First-principles data

Compound; Space group; System; Functional; Remark; Energy of substitution [eV]
cubic AgCu4Bi; F-43m; Pt substituting for Ag, 1 in 4; r2SCAN; doubtful; -0.3
rhombohedral Sc2SbS; R-3m; Se substituting for S, 1 in 7; r²SCAN-L; doubtful: it includes the strain energy of another functional's geometry; 0.5
monoclinic NaGeSbO5; C2/c; Ga substituting for Ge, 1 in 6; PBEsol; -; 1.9
ε-Ti2N; -; Ta substituting for Ti, 1 in 16; vdW-DF3-opt1; doubtful: it includes the strain energy of another functional's geometry; 0.7
monoclinic NbTe4; C2/c; Bi substituting for Nb, 1 in 6; HSE06; doubtful: it includes the strain energy of another functional's geometry; 2.7
triclinic GaSH; P1; As substituting for S (site 1 of 2), 1 in 8; HSE06+D3(BJ); doubtful: it includes the strain energy of another functional's geometry; 2.6
trigonal Hf2SnS5Se; P3m1; P substituting for Se, 1 in 4; vdW-DF2; doubtful: it includes the strain energy of another functional's geometry; 2.0
stannite Cu2ZnSnSe4; -; Te substituting for Cu, 1 in 8; HSE06; doubtful: it includes the strain energy of another functional's geometry; 2.9
rhombohedral Gd3YO6; R-3; Ti substituting for Y (site 2 of 2), 1 in 4; r2SCAN; doubtful: the run may have ended in a false, metastable or unconverged electronic or spin state; 2.5
orthorhombic Ru2PtAl3; Cmmm; Zn substituting for Al (14-fold site), 1 in 12; GAM; doubtful: it includes the strain energy of another functional's geometry; 1.5
Bi2Si3O9; P63/m; Na substituting for Bi, 1 in 4; optB88-vdW; doubtful: it includes the strain energy of another functional's geometry; 2.5
hexagonal diamond Si; -; substitutional Au, 1 in 48; SevenNet-l3i5 (machine-learned potential); -; 0.4
wolframite-type MgWO4; -; Re substituting for Mg, 1 in 4; PBEsol; -; 6.3
MnGa2S4; I-4; Sn substituting for Ga (site 1 of 2), 1 in 10; PET-OMat-S (machine-learned potential); -; 1.3
C54 TiSi2; Fddd; Ag substituting for Si, 1 in 24; PET-OMat-S (machine-learned potential); -; 1.9
cubic CmO2; Fm-3m; In substituting for Cm, 1 in 8; r2SCAN; -; 5.9